Simulation summary

With r²SCAN+U, we obtain for YFeGe2O7 (C2/m) a K_0 of 117 GPa.

With r2SCAN meta-GGA, we obtain for CuRuF6 (P-1) a K_0 of 33 GPa.

Calculations on Cr3MoSe8 (Pm) with r²SCAN+rVV10 yield a K_0 of 40 GPa.

Calculations on Hf2TaZn (P4/mmm) with r2SCAN meta-GGA yield a K_0 of 132 GPa.

With r2SCAN meta-GGA, we obtain for Mg8AgZn2 (C2/m) a K_0 of 48 GPa.

With r2SCAN meta-GGA, we obtain for Ti3CoAl2C (Fd-3m) a K_0 of 176 GPa.

Calculations on Tm3Cu4Sn4 (C2/m) with r2SCAN meta-GGA yield a K_0 of 94 GPa.

Calculations on CaLa2BiN (P4/mmm) with r²SCAN+rVV10 yield a K_0 of 71 GPa.